Calculated properties

PdSeO3 (space group C2/m), interstitial H
functional: r2SCAN+rVV10 with HSE06 band edges
remark: further charges may be stable
unpaired electrons (charge +1): 0.00
unpaired electrons (charge 0): 1

orthorhombic-I ZrO2 (space group Pbca), Cl on O's site, site 8c at 0.13 0.71 0.37
functional: r2SCAN with HSE06 band edges
remark: further charges may be stable
unpaired electrons (charge +1): 0.00
unpaired electrons (charge 0): 1

Na3BP2 (space group P21/c, No. 14), phosphorus-site vacancy (V_{P}), on the 4e position, fractional coordinates 0.45, 0.06, 0.73
functional: r2SCAN with HSE06 band edges
remark: further charges may be stable
unpaired electrons (charge +1): 0.00
unpaired electrons (charge 0): 1
unpaired electrons (charge -1): 2

Ti3O3N2 (space group Cm, No. 8), nitrogen interstitial (N_{i})
functional: r2SCAN with HSE06 band edges
unpaired electrons (charge +5): 0.00
unpaired electrons (charge +1): 0.00
unpaired electrons (charge 0): 1
unpaired electrons (charge -1): 0.00

SnCdF6 (space group R-3, No. 148), aluminum substitutional on tin (Al_{Sn})
functional: r2SCAN with HSE06 band edges
remark: further charges may be stable
unpaired electrons (charge 0): 1
unpaired electrons (charge -1): 0.00

Mg4Sb2O9 (space group P-3c1), Al on Mg's site, site 4d at 1/3 2/3 0.02
functional: r2SCAN with HSE06 band edges
remark: further charges may be stable
unpaired electrons (charge +1): 0.00
unpaired electrons (charge 0): 1

PtBaCl6 (space group C2/c, No. 15), chlorine interstitial (Cl_{i})
functional: r2SCAN+rVV10 with HSE06 band edges
unpaired electrons (charge +1): 0.00
unpaired electrons (charge 0): 1
unpaired electrons (charge -1): 0.00

SnCuLa3Se7 (space group P63, No. 173), nitrogen substitutional on selenium (N_{Se}), 2b site (1/3, 2/3, 0.19)
functional: r2SCAN+rVV10 with HSE06 band edges
remark: further charges may be stable
unpaired electrons (charge 0): 1
unpaired electrons (charge -1): 0.00

cuspidine-type Ga2Pr4O9, oxygen-site vacancy (V_{O}), on the 4e position, fractional coordinates 0.42, 0.0, 0.11
functional: r2SCAN with HSE06 band edges
remark: further charges may be stable
unpaired electrons (charge +2): 0.00
unpaired electrons (charge +1): 1
unpaired electrons (charge 0): 0.00

VTaO5 (space group P21/c, No. 14), oxygen interstitial (O_{i})
functional: r2SCAN with HSE06 band edges
unpaired electrons (charge +2): 0.00
unpaired electrons (charge +1): 1
unpaired electrons (charge 0): 0.00
unpaired electrons (charge -2): 0.00

SnZn2SiP4 (space group I-4, No. 82), vanadium substitutional on tin
functional: r2SCAN with HSE06 band edges
unpaired electrons (charge +1): 0.00
unpaired electrons (charge 0): 1
unpaired electrons (charge -1): 2

FePS (space group P21/c, No. 14), chlorine substitutional on sulfur (Cl_{S})
functional: r2SCAN with HSE06 band edges
unpaired electrons (charge +1): 0.00
unpaired electrons (charge 0): 1

orthorhombic GeS (space group Pnma), Al on Ge's site
functional: r2SCAN+rVV10 with HSE06 band edges
unpaired electrons (charge +1): 0.00
unpaired electrons (charge 0): 1
unpaired electrons (charge -1): 0.00

AlYSr2Te5 (space group Cmc21, No. 36), magnesium substitutional on aluminum (Mg_{Al})
functional: r2SCAN+rVV10 with HSE06 band edges
unpaired electrons (charge +1): 0.00
unpaired electrons (charge 0): 1
unpaired electrons (charge -1): 0.00

fluorite CeO2, cerium interstitial (Ce_{i})
functional: r2SCAN with HSE06 band edges
remark: further charges may be stable
unpaired electrons (charge +4): 0.00
unpaired electrons (charge +3): 1
unpaired electrons (charge +2): 2

Ti2PbO6 (space group C2/m, No. 12), lead-site vacancy (V_{Pb})
functional: r2SCAN with HSE06 band edges
remark: further charges may be stable
unpaired electrons (charge +4): 0.00
unpaired electrons (charge +3): 1
unpaired electrons (charge 0): 2
unpaired electrons (charge -4): 0.00